{"compound": "isolated neutral P–In diatomic system", "system": "lowest electronic state found, head-on collision, by centre-of-mass energy", "method": "scalar-relativistic Hartree-Fock", "remark": "not checked against measurements", "distance of closest approach at 1 eV [angstrom]": 2.054, "distance of closest approach at 3 eV [angstrom]": 1.892, "distance of closest approach at 10 eV [angstrom]": 1.621, "distance of closest approach at 30 eV [angstrom]": 1.334, "distance of closest approach at 100 eV [angstrom]": 1.032, "distance of closest approach at 300 eV [angstrom]": 0.799}
{"compound": "reaction HF + Si(GeH₃)₃(SiH₂OH) → SiH₂F(OH) + SiH(GeH₃)₃ in aqueous solution", "system": "undissociated molecules at 1 mol/L in pure water, no explicit solvent", "method": "DLPNO-CCSD(T)/CBS//B3LYP-D4 plus ωB97M-V/SMD solvation", "remark": "checked against only a few measurements; the continuum hydrates HF too weakly", "Gibbs free energy of reaction at 25 °C [kJ/mol]": -132.4}
{"compound": "(111) surface of TiN with a full NH overlayer where the next nitrogen layer would lie", "system": "adsorbed product of the step N-H* + SiMe3(NMe2) → N-SiMe3* + HNMe2, coverage 1.08 per nm²", "method": "r²SCAN on r²SCAN+rVV10 geometries", "remark": "an idealized termination; the product may have lower forms", "work function of the adsorbate-covered surface [eV]": 2.88}
{"compound": "Ta in place of one Si atom 4.4 Å below the Si-terminated tetragonal MoSi2(112) surface", "method": "BEEF-vdW on rescaled rev-vdW-DF2 geometries", "remark": "the same calculation in rev-vdW-DF2 missed its lab check on pure metals", "E_sub (Ta replacing Si, solid Ta and Si as references) [eV]": 1.60}
{"compound": "CoSi2", "space_group": "Fm-3m", "system": "Na migration by the vacancy mechanism, on Si's site, paired with a vacancy of Si, rich limits set by the pure elements or spontaneous vacancies, ignoring other compounds", "method": "PBEsol on r²SCAN geometries", "remark": "the same calculation in r2SCAN missed its lab check; diffusion in real samples may be far faster", "Co-rich activation energy for diffusion via equilibrium vacancies [eV]": 2.27, "Si-rich activation energy for diffusion via equilibrium vacancies [eV]": 3.14}
{"compound": "SiGe (F-43m) with Sn on 3.12% of the Ge sites (7.3×10²⁰ cm⁻³)", "system": "ordered alloy, periodic array of neutral dopants, at the undoped r2SCAN lattice, no spin-orbit coupling", "method": "DFT-r2SCAN", "remark": "not checked against measurements", "conduction-band velocity normalised to the undoped value, after correction for supercell folding, at the energy to which one electron per dopant would fill the band": 1, "conduction-band unfolding weight at the nominal Fermi energy for one electron per impurity [%]": 98, "Sn contribution to the conduction band at the energy reached by filling it with one electron per dopant [%]": 1.7, "projected weight of the undoped conduction band on the atom to be replaced, at the level one electron per dopant would reach [%]": 1.6}
{"compound": "threefold-coordinated Si atom bonded to two O and one Si near the interface of SiO₂ on Si₀.₇₅Ge₀.₂₅(110) strained to the in-plane lattice constant of Si", "system": "1.4 Å into the amorphous SiO2 from interface 1, total charge 0, reaction: Si• + H2 → Si-H + H", "method": "LC-ωPBE", "remark": "one path at one site in one model; the released atom ends up bonded, not free; the same calculation in HSE06 missed its lab check", "EIS − E(DB⁰) − E(H₂, gas) [eV]": 0.16, "apparent reaction barrier measured from the isolated neutral dangling bond and gaseous H₂ [eV]": 0.96, "final-state energy, EFS, with the bare neutral dangling bond and H₂ in the gas phase as the energy zero [eV]": 0.25, "reaction energy ΔEr with non-interacting reactants and non-interacting products [eV]": 0.62}
{"compound": "elementary step CH₂NCCH* + * → CHCNCH* + H* on Ru(101̄1)", "method": "harmonic transition-state theory on optB88-vdW//rev-vdW-DF2", "remark": "the same calculation in rev-vdW-DF2 missed its lab check on barriers", "log10 kf(200 °C) in s⁻¹": 6.6, "log10 kf(300 °C) in s⁻¹": 7.8, "log10 kf(400 °C) in s⁻¹": 8.6, "log10 of the reverse reaction rate per site in s⁻¹ at unit coverages and 300 °C": 7.7, "log₁₀ of the surface reaction probability per collision from the gas phase at 300 °C": 0.0}
{"compound": "(100) HfF₄", "system": "reaction Hf(Me2amd)2* + F* + H(Me2amd)(g) → Hf(Me2amd)3* + HF(g) (Me2amd = N,N'-dimethylacetamidinate) at a top Hf atom (originally bonded to 6 F), 1.52 nm² cell", "method": "r²SCAN+rVV10", "remark": "not checked against measurements; a state may be metastable", "reaction energy of the ligand's uptake [eV]": 1.01}
{"compound": "reaction of adsorbed Al(CH₃)₃Cl with adsorbed TiCl₃ to give adsorbed Al(CH₃)₂Cl and adsorbed Ti(CH₃)Cl₃ on Al-terminated γ-TiAl(110)", "method": "harmonic transition-state theory on rev-vdW-DF2", "remark": "this method missed its lab check on barriers; the saddle is only one stage's, and another may be higher; DFT didn't follow the whole path", "log10 of the forward rate constant in s⁻¹ at 200 °C, per site at unit coverages": 12.1, "log10 of the forward rate constant in s⁻¹ at 300 °C, per site at unit coverages": 12.2, "log10 of the forward rate constant in s⁻¹ at 400 °C, per site at unit coverages": 12.2, "log10 of the reverse reaction rate per site in s⁻¹ at unit coverages and 300 °C": 5.8}
{"compound": "amorphous InGaZnO₄", "system": "O atom (bonded to 3 In and 1 Ga; 2.55 Å from the defect) at interstitial H (charge +1; as a hydroxyl; nearest metals In at 2.4 Å, Zn at 2.5 Å, Zn at 2.6 Å, In at 2.6 Å and Ga at 2.7 Å)", "method": "HSE06 on r²SCAN geometries", "remark": "such values missed their lab check; a learned potential made the glass", "¹⁷O C_Q [MHz]": 3.87}
{"compound": "H at the Σ11 (113) symmetric tilt grain boundary about [11̄0] in bcc Mo", "system": "one solute atom per 0.99 nm²", "method": "DFT-PBEsol", "remark": "only its sign in r2SCAN was checked against measurements", "change in Griffith work of interfacial separation per solute atom (Rice-Wang, negative if embrittling), solute at the energetically preferred site on either fracture surface [eV]": -0.48}
{"compound": "GeH₄ adsorbed on a bare Si₀.₅Ge₀.₅(100) slab, p(2×2), dimers buckled", "system": "coverage 0.82 per nm², intact", "method": "RPBE-D3//r²SCAN+rVV10", "remark": "the same calculation in r2SCAN+rVV10 missed its lab check; one random arrangement of the alloy", "adsorbate binding energy Eb (more negative = stronger binding) [eV]": -0.28}
{"compound": "MeOH adsorbed on bare monoclinic HfO2(001)", "system": "coverage 0.95 per nm², intact", "method": "r²SCAN+rVV10", "remark": "the surface is metastable, as it has a lower form; at best metastable, as a reacted form is lower in r2SCAN+rVV10", "sum of the net atomic Bader charges over the adsorbate [e]": 0.02, "vacuum level shift ΔE_vac due to adsorption [eV]": -0.74}
{"compound": "intermetallic Zr₂Ir", "space_group": "No. 140", "system": "r2SCAN structure", "method": "LAK", "remark": "the lattice has imaginary phonons at 295 K in one or more functionals", "ρ₀λ product along a (constant mean free path approximation) [×10⁻¹⁶ Ω m²]": 14.3, "ρ₀λ product along c (constant mean free path approximation) [×10⁻¹⁶ Ω m²]": 14.3, "ρ0λ from the directionally averaged conductivity in the constant-mean-free-path approximation [×10⁻¹⁶ Ω m²]": 14.3}
{"compound": "gaseous Rh(O)H⁺", "system": "quartet, cation of: hydridooxorhodium", "method": "ωB97M-V//ωB97X-D3(BJ)", "remark": "the doublet is spin-contaminated, so the true gap may differ much", "electronic energy difference E(doublet) − E(quartet) [eV]": 0.34}